r2SCAN+rVV10 run on P2H in C2/m finished: P–H nearest-neighbor distance = 1.43 Å, P–P nearest-neighbor distance = 2.22 Å
r2SCAN+rVV10 run on Bi2In2Ca in P6_3/mmc finished: In–In nearest-neighbor distance = 2.80 Å, In–Bi nearest-neighbor distance = 2.95 Å, Ca–Bi nearest-neighbor distance = 3.28 Å
r²SCAN run on Mn2MoV3 in P4/mmm finished: V–Mn nearest-neighbor distance = 2.58 Å, V–Mo nearest-neighbor distance = 2.62 Å
r²SCAN run on Zn3Au3Cu5 in Cm finished: Cu–Zn nearest-neighbor distance = 2.51 Å, Cu–Cu nearest-neighbor distance = 2.53 Å, Au–Zn nearest-neighbor distance = 2.60 Å, Cu–Au nearest-neighbor distance = 2.61 Å
r2SCAN+rVV10 run on AuPbLiSe2 in P2/c finished: Au–Se nearest-neighbor distance = 2.42 Å, Li–Se nearest-neighbor distance = 2.72 Å, Pb–Se nearest-neighbor distance = 2.97 Å
r²SCAN run on InIrTb in P-62m finished: Ir–In nearest-neighbor distance = 2.75 Å, Tb–Ir nearest-neighbor distance = 3.01 Å
r²SCAN run on C15 Ni2Y finished: Ni–Ni nearest-neighbor distance = 2.52 Å, Y–Ni nearest-neighbor distance = 2.95 Å
r²SCAN run on Tl2NaF7 in R-3m finished: Tl–F nearest-neighbor distance = 2.10 Å, Na–F nearest-neighbor distance = 2.42 Å
r²SCAN run on Sc3P2S in Immm finished: Sc–P nearest-neighbor distance = 2.61 Å, Sc–S nearest-neighbor distance = 2.64 Å
r²SCAN run on 6H-rubidium magnesium fluoride finished: Mg–F nearest-neighbor distance = 1.98 Å, Rb–F nearest-neighbor distance = 2.87 Å
r2SCAN+rVV10 run on CdHgLi2I6 in R3 finished: Hg–I nearest-neighbor distance = 2.75 Å, Li–I nearest-neighbor distance = 2.82 Å, Cd–I nearest-neighbor distance = 2.84 Å
r²SCAN run on In9Sn2Bi in P4/mmm finished: In–Sn nearest-neighbor distance = 3.33 Å, In–In nearest-neighbor distance = 3.35 Å, In–Bi nearest-neighbor distance = 3.38 Å